Computed values

film of Ti3AlN(111) on ScAlN2(100) [wurtzite (11-20)] by r2SCAN+rVV10 with HSE06 band edges (remark: this method failed a lab check: a barrier's change between two metals on one substrate) → Schottky barrier to the conduction band 1.25 eV, Schottky barrier to the valence band 2.96 eV